When the band of the bend of OH bonded to Si (mixed with the motion of the slab's own bonds; Si-O stretch of OH bonded to Si; the 2nd highest in wavenumber of 3 such; one mode per cell) at the reacting site before the step O-H* + Si(nPr)(OMe)3 → O-Si(OMe)3* + C3H8 on a-SiO₂ (4.1 OH/nm²) (1.5 nm² cell) is calculated with r2SCAN+rVV10 (remark: one small patch, and a learned potential made the glass; less sure, as it couples to atoms that were held), the portion of the band attributable to the stated motion is 59 %.

We ran LAK on r2SCAN geometries on an In atom (bonded to 4 O; to 5 O without the defect; 2.75 Å from the defect) at an O vacancy (charge 0; the missing O was bonded to 2 In, 1 Ga and 1 Zn; nearest metals In at 1.7 Å, Zn at 1.9 Å, Ga at 2.1 Å, In at 2.7 Å and Zn at 3.7 Å) in a-InGaZnO (In:Ga:Zn = 2:1:3) (remark: such values missed their lab check, which had only other elements; a learned potential made the glass) and found that its QCC C_Q for In-115 is -169 MHz.

When a Ga atom (bonded to 6 O at 1.89 to 2.19 Å) (the lower in coupling of 2 such) in a-Ga-Zn-O (cation ratio Ga:Zn = 5:1) (defect-free, quenched sample 6) is calculated with HSE06 on r2SCAN geometries (remark: such values missed their lab check; a learned potential made the glass), the ⁷¹Ga NMR quadrupolar coupling parameter C_Q is -20.0 MHz.

We ran RPBE//rev-vdW-DF2 on Hf(CH3O)(MeCp)2(CH3) adsorbed on Si-terminated HfSi(210) (axes b < c < a) (remark: the same calculation in rev-vdW-DF2 missed its lab check) and found that its adsorption energy ΔE_ads (exothermic negative) is 0.29 eV and its ΔE_f [Hf(s), CH₄(g), H₂O(g), H₂(g) reference] is 13.97 eV.